optB86b-vdW on r2SCAN geometries predicts that the point defect Ru<sub>Ti</sub> in tetragonal TiAl<sub>3</sub> (I4/mmm) (remark: not checked against measurements) has a solution energy of Ru relative to bulk Ru and bulk Ti of 0.14 eV.